## ordered Zr₀.₅Ti₀.₅Se₁.₅Te₀.₅ in P3m1, trigonal
mBEEF results
computed band gap: 0.0 eV

## PbZr₂GeS₆Se₂ in Cm, monoclinic, at 3 GPa
rVV10 results
computed band gap: 0.5 eV